First-principles data

Compound  Symmetry  System  experiment  Functional  Calculated energy band gap [eV]
KTaO3  Pm-3m  (001) plane strained biaxially by -2%  KTaO3 (Pm-3m): band gap 3.6 eV (n-type)  GW (G0W0@PBE)  3.3
K3RbSeTe4  Imm2  (001) plane strained biaxially by -1.5%  -  HSE06  1.2
ZrWSe5  I4mm  at a pressure of 3 GPa  -  LDA  0.0
Na2SrPbS4  I-42m  -  -  HSE06@PBE  2.7